Simulation summary

| compound | space group | system | method | ⁹Be isotropic hyperfine interaction constant a [MHz] | ⁹Be anisotropic hyperfine parameter b (A∥ = a + 2b) [MHz] | ⁹Be quadrupole coupling constant [MHz] | net unpaired spin inside the atomic Voronoi polyhedron [electrons] |
|---|---|---|---|---|---|---|---|
| wurtzite GaN | - | point defect Be_Ga, charge 0, spin 1/2, about C3v symmetry, nucleus: Be with 3 N at 1.71 Å, part of the defect, 2.65 Å from the atom with the most spin | DD-PBE0 on HSE06 geometries | 1.14 | -0.53 | 2.07 | 0.006 |
| wurtzite AlN | #186 | (Be_Al–Va_N) defect complex, charge -1, spin 1/2, about Cs symmetry, nucleus: Be with 3 N at 1.71 to 1.72 Å, part of the defect, 3.39 Å from the atom with the most spin | r2SCAN on HSE06 geometries | 0.35 | -0.15 | 1.86 | 0.002 |